Calculated properties

| Compound | Space group | Functional | Result |
|---|---|---|---|
| Nb6MoCo | I4/mmm | r2SCAN meta-GGA | unscreened Drude plasma energy 5.61 eV; minimum Drude plasma frequency over polarization directions 4.48 eV; position of the lowest plasmon resonance 11.52 eV; plasmonic quality factor −ε_1/ε_2 at 633 nm 0.25; total solar absorptance of an opaque surface 32 %; VLT (10 nm film) 15 % |
| Fe2TaZr | P4/mmm | r2SCAN meta-GGA | unscreened Drude plasma energy 3.96 eV; position of the lowest plasmon resonance 19.73 eV; total solar absorptance of an opaque surface 42 %; VLT (10 nm film) 19 %; mean imaginary part of the interband dielectric function from 800 to 2500 nm 35 |
| InNb3Ta | C2/m | r2SCAN meta-GGA | unscreened Drude plasma energy 3.31 eV; minimum Drude plasma frequency over polarization directions 3.10 eV; position of the lowest plasmon resonance 19.53 eV; plasmonic quality factor −ε_1/ε_2 at 633 nm 0.05; total solar absorptance of an opaque surface 39 %; VLT (10 nm film) 18 % |
| gamma-ZrH | - | r2SCAN meta-GGA | unscreened Drude plasma energy 3.96 eV; minimum Drude plasma frequency over polarization directions 3.19 eV; position of the lowest plasmon resonance 8.12 eV; total solar absorptance of an opaque surface 46 %; VLT (10 nm film) 28 %; width of the photon-energy range with hyperbolic dispersion 0.00 eV |